{"compound": "a-(SiO2)0.817(P2O5)0.124(Al2O3)0.059", "method": "r2SCAN+rVV10", "remark": "a learned potential made the glass", "harmonic cV at 100 K [J/(g K)]": 0.266, "harmonic cV at 150 K [J/(g K)]": 0.415, "harmonic cV at 200 K [J/(g K)]": 0.541, "harmonic cV at 250 K [J/(g K)]": 0.647, "harmonic cV at room temperature [J/(g K)]": 0.736, "harmonic cV at 400 K [J/(g K)]": 0.872}
{"compound": "a-Ga20Ge28Si21Te31 (at.%)", "method": "r2SCAN with HSE06's shift", "remark": "a learned potential made the glass", "n at 1550 nm": 4.332}
{"compound": "a-(HfO2)0.565(WO3)0.305(La2O3)0.13", "method": "r2SCAN+rVV10", "remark": "a learned potential made the glass; this method failed its lab check; its conductivities tend to be low", "κAF at 100 K [W m-1 K-1]": 0.355, "κAF at 150 K [W m-1 K-1]": 0.469, "κAF at 200 K [W m-1 K-1]": 0.553, "κAF at 250 K [W m-1 K-1]": 0.614, "κAF at 400 K [W m-1 K-1]": 0.715, "κAF at 500 K [W m-1 K-1]": 0.748}
{"compound": "a-(HfO2)0.675(Sc2O3)0.325", "method": "r2SCAN+rVV10", "remark": "a learned potential made the glass", "harmonic cV at 100 K [J/(g K)]": 0.143, "harmonic cV at 150 K [J/(g K)]": 0.224, "harmonic cV at 200 K [J/(g K)]": 0.288, "harmonic cV at 250 K [J/(g K)]": 0.335, "harmonic cV at room temperature [J/(g K)]": 0.369, "harmonic cV at 400 K [J/(g K)]": 0.412}
{"compound": "a-SiON0.667", "method": "r2SCAN+rVV10", "remark": "a learned potential made the glass", "electronic dielectric constant εel": 2.96, "ε(0)": 5.98}
{"compound": "amorphous Ti18Si9Te73 oxide", "method": "r²SCAN", "remark": "a learned potential made the glass", "εs": 22.618}
{"compound": "a-Si40N40O20", "system": "phosphorus incorporated on the oxygen site, ⟨…⟩ over sites", "method": "HSE", "remark": "this method missed its lab check in oxides; a learned potential made the glass", "vertical CTL (+1 → 0) vs. VBM [eV]": 3.95, "vertical (Franck–Condon) +1 → 0 transition level below the CBM [eV]": 0.74, "vertical CTL (0 → -1) vs. VBM [eV]": 3.22, "vertical (Franck–Condon) 0 → -1 transition level below the CBM [eV]": 1.46, "vertical CTL (-1 → 0) vs. VBM [eV]": 1.22, "vertical (Franck–Condon) -1 → 0 transition level below the CBM [eV]": 3.48}
{"compound": "a-(Al2O3)0.408(SiO2)0.423(HfO2)0.169", "method": "r2SCAN with HSE06's shift", "remark": "a learned potential made the glass", "theoretical Tauc gap [eV]": 6.040, "n at 633 nm": 1.671}
{"compound": "a-O60Al40", "system": "zinc interstitial, ⟨…⟩ over sites", "method": "HSE", "remark": "this method failed its lab check; a learned potential made the glass", "(+2/+1) CTL above the VBM [eV]": 3.72, "(+2/+1) CTL below the CBM [eV]": 1.74, "(+1/0) CTL above the VBM [eV]": 3.28, "(+1/0) CTL below the CBM [eV]": 2.19, "(+2/0) CTL above the VBM [eV]": 3.50, "(+2/0) CTL below the CBM [eV]": 1.96}
{"compound": "amorphous Hf80Al20 oxide", "method": "r2SCAN+rVV10", "remark": "a learned potential made the glass", "harmonic cV at 500 K [J/(g K)]": 0.358, "harmonic cV at 600 K [J/(g K)]": 0.371}
{"compound": "amorphous Ta39La33Hf28 oxide", "method": "r2SCAN+rVV10", "remark": "a learned potential made the glass", "harmonic cV at 500 K [J/(g K)]": 0.342, "harmonic cV at 600 K [J/(g K)]": 0.352}
{"compound": "amorphous Si40Al25Ge22B13 oxide", "method": "r2SCAN+rVV10", "remark": "a learned potential made the glass; the cells have voids", "mean Born effective charge of aluminum [e]": 2.70, "mean Born effective charge of boron [e]": 2.19, "mean Born effective charge of germanium [e]": 3.22, "mean Born effective charge of oxygen [e]": -1.63, "mean Born effective charge of silicon [e]": 3.20}
{"compound": "a-(HfO2)0.953(Lu2O3)0.047", "method": "r2SCAN with HSE06's shift", "remark": "a learned potential made the glass", "theoretical Tauc gap [eV]": 5.522, "n at 633 nm": 2.084}
{"compound": "a-O75W25", "method": "r2SCAN+rVV10", "remark": "a learned potential made the glass; the cells have voids", "longitudinal sound velocity [km s⁻¹]": 2.23, "shear wave speed [km s⁻¹]": 1.32}
{"compound": "amorphous Hf–La–Al–O (26.4 at.% Hf, 4.9 at.% La, 3.5 at.% Al and 65.3 at.% O)", "method": "r2SCAN+rVV10", "remark": "a learned potential made the glass", "harmonic cV at 100 K [J/(g K)]": 0.124, "harmonic cV at 150 K [J/(g K)]": 0.183, "harmonic cV at 200 K [J/(g K)]": 0.230, "harmonic cV at 250 K [J/(g K)]": 0.265, "harmonic cV at room temperature [J/(g K)]": 0.290, "harmonic cV at 400 K [J/(g K)]": 0.323}
{"compound": "a-(HfO2)0.675(Al2O3)0.227(TiO2)0.098", "method": "r²SCAN", "remark": "a learned potential made the glass", "εs": 16.061}